formula	space group	system	method	remark	result
m-HfO2	-	N in an interstitial position, charge +2, spin 1/2, about C1 symmetry, nucleus: O with 4 Hf at 2.08 to 2.26 Å, 2.42 Å from the atom with the most spin	r2SCAN on HSE06 geometries	-	e²qQ/h for ¹⁷O -1.14 MHz; atomic spin population (Voronoi partitioning) 0.021 electrons
alpha-quartz SiO2	P3221, No. 154	substitutional N on the O site, charge +1, spin 1, about C1 symmetry, nucleus: O with 2 Si at 1.58 to 1.63 Å, 2.67 Å from the atom with the most spin	r2SCAN on HSE06 geometries	HSE06, which gave the structure, may spread the hole too far	e²qQ/h for ¹⁷O -5.01 MHz; atomic spin population (Voronoi partitioning) 0.051 electrons
α-Al2O3	R-3c	interstitial Fe, charge 0, spin 1, about S6 symmetry, nucleus: O with 4 Al at 1.85 to 2.05 Å and 1 Fe at 2.13 Å, 2.13 Å from the atom with the most spin, mean of 6 alike	r2SCAN on HSE06 geometries	the sign means little, as η is near 1	e²qQ/h for ¹⁷O 1.34 MHz